PBEsol predicts that La3TiAl2O9 (space group P-3m1) ((11-20) plane strained biaxially by +3%) has an average DOS within approximately ±0.4 eV of the Fermi level of 0.301 states/eV per atom, a spin polarisation of the electronic states near the Fermi level of 45.31 %, a largest local spin magnetic moment μ_spin of 0.571 μB, a ΔE vs. the undeformed cell of 18.74 meV atom⁻¹ and an average in-plane stress (tensile positive) of 9.379 GPa.
PBEsol predicts that CoIr3Ge2 (space group P3m1) has an average DOS within approximately ±0.4 eV of the Fermi level of 0.682 states/eV per atom, a spin polarisation of the electronic states near the Fermi level of -26.70 % and a largest local spin magnetic moment μ_spin of 1.253 μB.
PBEsol predicts that Si5S6 (space group C2/m) (-0.8% strain applied along the [100] axis) has an average DOS within approximately ±0.4 eV of the Fermi level of 0.282 states/eV per atom, a ΔE vs. the undeformed cell of 0.388 meV atom⁻¹ and a σ_uniaxial (tensile > 0) of -0.826 GPa.
r²SCAN+rVV10 gives LaNi3PtIn6 (space group Amm2) an average DOS within approximately ±0.4 eV of the Fermi level of 0.424 states/eV per atom.
PBEsol predicts that ScPtCo2 (space group P4/mmm) (↑↑↓↓) has an average DOS within approximately ±0.4 eV of the Fermi level of 1.300 states/eV per atom, a largest local spin magnetic moment μ_spin of 1.162 μB and a ΔE with respect to the parallel-spin start of 23.53 meV per Co atom.
PBEsol gives cubic ScB12 an average DOS within approximately ±0.4 eV of the Fermi level of 0.080 states/eV per atom.
PBEsol gives Nb4GaC3 (space group P63/mmc) (+1.6% biaxial strain in the (0001) plane, other dimensions held) an average DOS within approximately ±0.4 eV of the Fermi level of 0.313 states/eV per atom, a ΔE vs. the undeformed cell of 10.82 meV atom⁻¹ and an average in-plane stress (tensile positive) of 8.769 GPa.
r2SCAN gives V12Cu3Ni (space group I4/mmm) an average DOS within approximately ±0.4 eV of the Fermi level of 1.032 states/eV per atom.
r²SCAN+rVV10 predicts that TiMo3Se6Te2 (space group Imm2) (under 2 GPa pressure) has an average DOS within approximately ±0.4 eV of the Fermi level of 0.404 states/eV per atom.
WC predicts that Al5Cd (space group Pmma) has an average DOS within approximately ±0.4 eV of the Fermi level of 0.382 states/eV per atom.
PBEsol gives SnHg5S3Te3 (space group Cm) an average DOS within approximately ±0.4 eV of the Fermi level of 0.315 states/eV per atom.
LDA gives Ca3Cu2Be2P4 (space group P-3m1) an average DOS within approximately ±0.4 eV of the Fermi level of 0.171 states/eV per atom.
r2SCAN gives Ag3HfRh8 (space group P3m1) an average DOS within approximately ±0.4 eV of the Fermi level of 0.930 states/eV per atom.
HISS gives Zr2Fe8SiGe3 (space group Amm2) (no spin) an average DOS within approximately ±0.4 eV of the Fermi level of 0.372 states/eV per atom and an E − E_FM (reference started ferromagnetic) of 1966 meV per Fe atom.
PBEsol gives In4Al3NSb6 (space group R3m) an average DOS within approximately ±0.4 eV of the Fermi level of 0.127 states/eV per atom.
PBEsol gives ordered TiW0.5Mo0.5Co4 (space group P3m1) an average DOS within approximately ±0.4 eV of the Fermi level of 1.428 states/eV per atom, a spin polarisation of the electronic states near the Fermi level of -12.16 %, a polycrystalline shear modulus in the Voigt-Reuss-Hill approximation of 112.7 GPa, a VRH Young's modulus of 292.9 GPa, an elastic stiffness c11 of 423.2 GPa and an elastic stiffness c12 of 156.9 GPa.
N12 gives V10Ru (space group C2/m) an average DOS within approximately ±0.4 eV of the Fermi level of 1.347 states/eV per atom.
PBEsol predicts that Ni2Cu7Sn3 (space group P3m1) has an average DOS within approximately ±0.4 eV of the Fermi level of 0.318 states/eV per atom.
r2SCAN gives VPt2S6 (space group R-3) (FM ordering) an average DOS within approximately ±0.4 eV of the Fermi level of 0.433 states/eV per atom, a spin polarisation of the electronic states near the Fermi level of 66.10 % and a largest local spin magnetic moment μ_spin of 1.347 μB.
rSCAN gives Ti5S4Se6 (space group Cm) (Cm order with 50% unlike pairs) an average DOS within approximately ±0.4 eV of the Fermi level of 0.265 states/eV per atom.
rVV10 gives Nb5CoRu5Pt (space group Imm2) an average DOS within approximately ±0.4 eV of the Fermi level of 0.932 states/eV per atom.
PBEsol predicts that Co6PtGe4 (space group P3m1) has an average DOS within approximately ±0.4 eV of the Fermi level of 1.078 states/eV per atom, a spin polarisation of the electronic states near the Fermi level of -35.96 % and a largest local spin magnetic moment μ_spin of 1.367 μB.
HSE06 predicts that Ta8GaP3 (space group P422) has an average DOS within approximately ±0.4 eV of the Fermi level of 0.400 states/eV per atom.
PBEsol predicts that Sr9Cd4Bi9 (space group Pbam) (+2% biaxial strain in the (010) plane, other dimensions held) has an average DOS within approximately ±0.4 eV of the Fermi level of 0.295 states/eV per atom, a ΔE vs. the undeformed cell of 6.513 meV atom⁻¹ and an average in-plane stress (tensile positive) of 1.451 GPa.